crystal	symmetry	system	method	remark	result
PbxMn1−xS (x = 0.75)	Fm-3m	chemically disordered alloy	r²SCAN+rVV10	-	mean Pb–S NN distance 2.96 angstrom; mean Mn–S NN distance 2.71 angstrom
LaGaTiO5(1 0 0) surface	C2/c	outermost layer O, subsurface O and LaGaTiO	r2SCAN	-	out-of-plane displacement of outer oxygen atoms (positive away from the slab centre) -0.31 angstrom
GaAlN2	P3m1	N_i center	r²SCAN with HSE06 band edges	-	unpaired electron count at charge +2 1; unpaired electron count at charge +1 2; unpaired electron count at charge 0 1; unpaired electron count at charge -1 0.00
BiSiTe3	P-31m	V_Si center, under the most favorable growth conditions for the defect	r²SCAN+rVV10 with HSE06 band edges	further charges may be stable	formation energy in the +2 charge state with the Fermi level at the valence band maximum 1.07 eV; formation energy in the +1 charge state with the Fermi level at the valence band maximum 1.27 eV; formation energy in the 0 charge state with the Fermi level at the valence band maximum 1.41 eV; formation energy in the -2 charge state with the Fermi level at the valence band maximum 1.84 eV; formation energy in the -3 charge state with the Fermi level at the valence band maximum 2.86 eV; formation energy in the -4 charge state with the Fermi level at the valence band maximum 4.02 eV
chalcopyrite CdGeAs2	I-42d	self-trapped hole	r²SCAN+rVV10	no self-trapped carrier was found	energy gain upon self-trapping 0.00 eV
Ag2CdSiTe2Se2	C2	(001) surface, ending in half a plane of Cd over Te, from the bulk band edges	HSE06	-	E_vac − E_CBM 4.34 eV
Pb2ZrTiO6	R3m	F on O's site, site 9b at 0.17 0.83 0.29, in the growth that favours it most	r²SCAN with HSE06 band edges	further charges may be stable	defect formation energy at mid-gap -0.06 eV
Al2(CN2)3	R-3c	N_i center, in equilibrium with the competing phases the host would decompose into	r²SCAN with HSE06 band edges	-	formation energy in the +1 charge state with the Fermi level at the valence band maximum 3.36 eV; formation energy in the 0 charge state with the Fermi level at the valence band maximum 4.14 eV; formation energy in the -1 charge state with the Fermi level at the valence band maximum 6.53 eV; formation energy in the -2 charge state with the Fermi level at the valence band maximum 10.04 eV; formation energy in the -3 charge state with the Fermi level at the valence band maximum 13.25 eV